Task: estimate the HSE06+D3 result for monoclinic In₂Ga₄Te₅Se [No. 8].
Answer: calculated band gap 1.56 eV

Q: What does HSE06 hybrid DFT give for the (001) facet of orthorhombic LaNiGe₂ [No. 63] (6.3 Å film) (remark: doubtful: it includes the strain energy of another functional's geometry)?
A: The surface energy is 1.25 J/m².

Q: What does HISS give for tetragonal Pt₄AgCu₅ [No. 123]?
A: The density of states within about 0.2 eV of the Fermi level is 0.308 states/eV per atom.

Task: estimate the r2SCAN meta-GGA result for Sb_{S} (next to 5 Cd and 1 Sn) in tetragonal Cd₃SnS₄ [No. 123] (1 in 16).
Answer: density of states within about 0.4 eV of the Fermi level 0.122 states/eV per atom

Task: estimate the r2SCAN meta-GGA result for Mn substituting for Ru (next to 3 Al, 1 Co, 7 Cu and 3 Ru) in Ru2CoCu4Al [R3m] (1 in 8).
Answer: lattice constant a 4.127 Å, lattice constant c 20.18 Å, mean distance from the doped site to its 14 nearest neighbours 2.706 Å and change in volume per atom 0.171 %

Task: estimate the r2SCAN meta-GGA result for a neutral Ge-on-Ca antisite (8-fold site) in Ca4Ag3Ge [R-3m] (32-atom cell, from the pure elements).
Answer: formation energy 1.24 eV

Q: What does MACE-MPA-0 (machine-learned potential) give for cubic HfFePtAl [No. 216]?
A: The shear modulus (Hill average) is 43.01 GPa, the Young's modulus (Hill average) is 119.0 GPa, the elastic constant C11 is 187.5 GPa, the elastic constant C12 is 161.2 GPa, the elastic constant C44 is 89.79 GPa and the Poisson's ratio (Hill average) is 0.383.

Q: What does HSE06 hybrid DFT give for Cl_{Br} in tetragonal Tl₅Te₂Br [No. 140] (1 in 4)?
A: The calculated widest gap near the Fermi level is 0.516 eV and the calculated gap between filled and empty levels is 0.516 eV.

Task: estimate the r2SCAN meta-GGA result for a neutral H interstitial in RbAgSiF6 [P312] (27-atom cell).
Answer: net spin moment of the cell 1 μB and largest spin moment on one atom 0.274 μB

Task: estimate the HSE03 result for As_{S} (site 3 of 3) in hexagonal TaMo₃S₆Se₂ [No. 187] (1 in 18).
Answer: density of states within about 0.4 eV of the Fermi level 0.257 states/eV per atom

Q: What does DD-r²SCANH give for monoclinic Ga₂Se₃ [No. 12]?
A: The calculated widest gap near the Fermi level is 2.366 eV and the calculated gap between filled and empty levels is 2.366 eV.
In experiments on Ga2Se3 (phase not stated), the band gap is 1.9 eV.

Task: estimate the PET-OMat-S (machine-learned potential) result for orthorhombic CuFeCoSn₂ [No. 51].
Answer: elastic Debye temperature 340.9 K